Calculated properties

r2SCAN with HSE06 band edges gives a Zn contact on InAlAs<sub>2</sub>(110) (remark: this method failed a lab check: a barrier's change between two contacts on one III–V crystal; this method failed a lab check: a barrier's change between two nitrides or other such compounds on Si or Ge) an electron barrier of 0.64 eV and a hole barrier of 0.72 eV.

r2SCAN+rVV10 with HSE06 band edges predicts that the single-layer MoSSe (S side down)/Ta(110) interface (remark: this method failed a lab check: a barrier's change between two contacts, against spectra) has an electron barrier of 0.73 eV and a hole barrier of 1.217 eV.

r²SCAN gives Sn in place of In at the interface of TiN(001) on InP(001) (1.43×10¹⁴ per cm²) (remark: the Fermi level reaches a band edge; an idealized interface; this method failed its lab check on Si and Ge) an electron barrier of 0.04 eV and a hole barrier of 0.99 eV.

r2SCAN+rVV10 with HSE06 band edges gives P42/mnm TaO2(100) on C2/c BiO2(100) (remark: this method failed a lab check: a barrier's change between two metals on one substrate) an electron barrier of 1.50 eV and a hole barrier of 0.81 eV.

r2SCAN+rVV10 with HSE06 band edges predicts that a Nb<sub>4</sub>AlC<sub>3</sub>(0001) contact on Mg<sub>3</sub>Sb<sub>2</sub>(10-11) (remark: this method failed a lab check: a barrier's change between two metals on one substrate) has an electron barrier of -0.21 eV and a hole barrier of 0.73 eV.

r2SCAN+rVV10 with HSE06 band edges gives a TiSe<sub>2</sub>(0001) contact on CoCr<sub>2</sub>O<sub>4</sub>(111) (remark: this method failed a lab check: a barrier's change between two metals on one substrate) an electron barrier of 2.30 eV and a hole barrier of 1.55 eV.

r2SCAN with HSE06 band edges predicts that Nb on GaAs(110) (remark: this method failed a lab check: a barrier's change between two contacts on one III–V crystal; this method failed a lab check: a barrier's change between two nitrides or other such compounds on Si or Ge) has an electron barrier of 0.90 eV and a hole barrier of 0.33 eV. In experiments on Nb on GaAs, the Schottky barrier for electrons is 0.77 eV (film, 1e+16 carriers per cm³, MOCVD-grown GaAs, metal deposited in UHV, I-V).

r2SCAN+rVV10 with HSE06 band edges gives a ZrGe<sub>2</sub>(010) contact on Ag<sub>2</sub>ZnSnS<sub>4</sub>(001) (remark: this method failed a lab check: a barrier's change between two metals on one substrate) an electron barrier of 0.04 eV and a hole barrier of 1.29 eV.

r2SCAN with HSE06 band edges gives an Y<sub>3</sub>Si<sub>5</sub> contact on BAs(001) (remark: this method failed a lab check: a barrier's change between two contacts on one III–V crystal; this method failed a lab check: a barrier's change between two nitrides or other such compounds on Si or Ge) an electron barrier of 1.30 eV and a hole barrier of 0.46 eV.

r2SCAN+rVV10 with HSE06 band edges gives a Co<sub>2</sub>FeAl(100) contact on Cu<sub>2</sub>ZnGeSe<sub>4</sub>(001) (remark: this method failed a lab check: a barrier's change between two metals on one substrate) an electron barrier of 0.39 eV and a hole barrier of 0.40 eV.

r2SCAN with HSE06 band edges gives a ScPd<sub>2</sub>Ga contact on GaN(0001) (remark: this method failed its lab check) an electron barrier of 0.48 eV and a hole barrier of 2.67 eV.

r2SCAN with HSE06 band edges gives a VB contact on Ge(100) (remark: this method failed its lab check) an electron barrier of 0.59 eV and a hole barrier of 0.06 eV.

r2SCAN+rVV10 with HSE06 band edges predicts that CuZn(110) on BN(0001) (layered boron nitride structure) has an electron barrier of 3.26 eV.

r2SCAN+rVV10 with HSE06 band edges gives a NbGa<sub>3</sub>(101) contact on ZnWO<sub>4</sub>(010) (remark: this method failed a lab check: a barrier's change between two metals on one substrate) an electron barrier of 0.28 eV and a hole barrier of 4.06 eV.

r2SCAN+rVV10 with HSE06 band edges predicts that a TbHg(100) contact on MgAl<sub>2</sub>O<sub>4</sub>(100) (remark: this method failed a lab check: a barrier's change between two metals on one substrate; 4f levels left out) has an electron barrier of 1.94 eV and a hole barrier of 5.33 eV.

r2SCAN+rVV10 with HSE06 band edges predicts that Fm-3m NdSb(100) on Pm-3m RbAu(100) (remark: this method failed a lab check: a barrier's change between two metals on one substrate; 4f levels left out) has an electron barrier of -0.08 eV and a hole barrier of 0.26 eV.